Simulation summary

DFT-r2SCAN gives diffusion of interstitial I in Mo (Im-3m) (remark: not checked against measurements; the small cell strains the interstitial, raising its energy; the small cell strains the saddle, raising its energy) a migration energy for three-dimensional diffusion excluding zero-point energy of 0.55 eV and a ZPE-corrected migration barrier for 3D diffusion of 0.53 eV.
DFT-r2SCAN predicts that C migration by the interstitial mechanism in NiSi (Pnma) (remark: not checked against measurements; one hop wasn't confirmed by a DFT saddle, so a barrier may be higher; reaching this path from the most stable site may cost more) has a migration energy for three-dimensional diffusion excluding zero-point energy of 1.15 eV and a ZPE-corrected migration barrier for 3D diffusion of 1.10 eV.